## Mg4PdZn2 (space group R-3m)
r²SCAN results
unscreened intraband plasma energy: 6.08 eV
minimum unscreened ħω_p over polarizations: 5.48 eV
lowest plasmon excitation energy: 11.74 eV
Q_LSP (−ε′/ε″) at 633 nm: 0.53
percentage of solar radiation absorbed by an opaque slab: 27 %
visible light transmittance of a 10 nm film: 23 %

## BaIr2Al3 (space group Cmcm)
r²SCAN results
unscreened intraband plasma energy: 3.26 eV
minimum unscreened ħω_p over polarizations: 2.87 eV
lowest plasmon excitation energy: 13.47 eV
Q_LSP (−ε′/ε″) at 633 nm: 0.40
percentage of solar radiation absorbed by an opaque slab: 44 %
visible light transmittance of a 10 nm film: 39 %

## Ba2C2At (space group C2/c)
r²SCAN+rVV10 results
unscreened intraband plasma energy: 2.27 eV
minimum unscreened ħω_p over polarizations: 1.28 eV
lowest plasmon excitation energy: 1.85 eV
width Δ(ħω) of the transparency band above the plasmon: 2.16 eV
percentage of solar radiation absorbed by an opaque slab: 73 %
visible light transmittance of a 10 nm film: 81 %

## La2Co3RuP4 (space group P-4m2)
r²SCAN results
unscreened intraband plasma energy: 3.40 eV
minimum unscreened ħω_p over polarizations: 1.80 eV
lowest plasmon excitation energy: 18.09 eV
percentage of solar radiation absorbed by an opaque slab: 49 %
visible light transmittance of a 10 nm film: 27 %
spectral width of the hyperbolic regime: 0.00 eV

## Pd2CuIn (space group Pmmn)
r²SCAN results
unscreened intraband plasma energy: 7.05 eV
minimum unscreened ħω_p over polarizations: 5.80 eV
Q_LSP (−ε′/ε″) at 633 nm: 0.55
percentage of solar radiation absorbed by an opaque slab: 31 %
visible light transmittance of a 10 nm film: 35 %
spectral width of the hyperbolic regime: 0.00 eV

## RhPd4Al5 (space group P4/mmm)
r²SCAN results
unscreened intraband plasma energy: 6.74 eV
minimum unscreened ħω_p over polarizations: 6.63 eV
lowest plasmon excitation energy: 18.96 eV
Q_LSP (−ε′/ε″) at 633 nm: 1.8
percentage of solar radiation absorbed by an opaque slab: 30 %
visible light transmittance of a 10 nm film: 64 %

## Pd8AuAl2 (space group C2/m)
r²SCAN results
unscreened intraband plasma energy: 4.91 eV
minimum unscreened ħω_p over polarizations: 4.31 eV
Q_LSP (−ε′/ε″) at 633 nm: 0.51
percentage of solar radiation absorbed by an opaque slab: 34 %
visible light transmittance of a 10 nm film: 27 %
spectral width of the hyperbolic regime: 0.00 eV

## Y2Ag2Al3 (space group C2/m)
r²SCAN results
unscreened intraband plasma energy: 3.50 eV
minimum unscreened ħω_p over polarizations: 2.97 eV
lowest plasmon excitation energy: 13.42 eV
Q_LSP (−ε′/ε″) at 633 nm: 0.25
percentage of solar radiation absorbed by an opaque slab: 41 %
visible light transmittance of a 10 nm film: 30 %